Simulation summary

[r2SCAN with HSE06 band edges] Y6WO12 in R-3, Zr on Y's site (remark: further charges may be stable): transition level above valence band (+1/0) = 3.37 eV, transition level below conduction band (+1/0) = 1.16 eV
[HSE06 hybrid DFT] low quartz (silicon(IV) oxide), (As_Si–As_Si) defect complex (remark: the host may rearrange around As_Si–As_Si(0)): transition level above valence band (+2/0) = 2.83 eV, transition level below conduction band (+2/0) = 4.95 eV
[r2SCAN with HSE06 band edges] aragonite CaCO3 in Pnma, Na on Ca's site (remark: further charges may be stable): transition level above valence band (0/-1) = 1.54 eV, transition level below conduction band (0/-1) = 4.67 eV
[r2SCAN+rVV10 with HSE06 band edges] Ag1 Ca1 La1 Te3 in P2_1/m, no. 11, F_Te, Wyckoff 2e, x = 0.58, y = 0.25, z = 0.34: transition level above valence band (+1/0) = 1.23 eV, transition level below conduction band (+1/0) = 0.02 eV